Computed values

| Crystal | Method | Shortest bond from adsorbate C to surface N [Å] | Shortest bond from adsorbate H to surface Ta [Å] |
|---|---|---|---|
| TaHCp2(NH) adsorbed on N-terminated ε-TaN(10-11) | rev-vdW-DF2 | 1.48 | 2.05 |